First-principles data

We ran PET-MAD-S 1.6 (machine-learned potential) on the triclinic GaZn3Sr3 (010) surface in P-1 (11.1-Å-thick slab) and found that its surface energy is 0.4 J/m2.
When the monoclinic BiRhSr (010) surface in P21/m (11.3-Å-thick slab) is calculated with HSEsol, the theoretical band gap is 0.0 eV.